Simulation summary

When the point defect Ne_i^{0} in CuAg6 [R-3, rhombohedral] (simulation box of 28 atoms) is calculated with MGGAC, the electronic density of states near the Fermi level (within about 0.4 eV) is 0.253 states/eV per atom.
When a neutral Ag vacancy (14-fold site) in SrAg8Ga4 [C2/m] (26-atom cell) is calculated with hybrid DFT (HSE06), the electronic density of states near the Fermi level (within about 0.4 eV) is 0.269 states/eV per atom.
When the point defect Ag_In in CsCl-type InRh [Pm-3m, cubic] (substituted fraction x = 1/16) is calculated with WC, the electronic density of states near the Fermi level (within about 0.4 eV) is 0.434 states/eV per atom.
We ran HSE03 on In8Ag4La [C2/m, monoclinic] and found that its electronic density of states near the Fermi level (within about 0.4 eV) is 0.308 states/eV per atom.
When the point defect Y_La in Co4LaCaGe4 [P4/mmm, tetragonal] (substituted fraction x = 1/4) is calculated with DFT (r2SCAN), the electronic density of states near the Fermi level (within about 0.4 eV) is 0.614 states/eV per atom.
We ran SOGGA11 on the point defect O_i^{0} in Bi5Sn2Ba4 [P-1, triclinic] (simulation box of 33 atoms) and found that its electronic density of states near the Fermi level (within about 0.4 eV) is 0.460 states/eV per atom.
When the point defect v_Al^{0} in AlCo2Ge2 [P-3m1, trigonal] (simulation box of 30 atoms) is calculated with DFT (PBEsol), the electronic density of states near the Fermi level (within about 0.4 eV) is 0.591 states/eV per atom.
When TaZrCrC3 [Imm2, orthorhombic] is calculated with v2-sregTM, the electronic density of states near the Fermi level (within about 0.4 eV) is 0.355 states/eV per atom, the spin polarisation in the vicinity of the Fermi level is 36.56 % and the largest local magnetic moment (spin contribution) is 2.192 μB.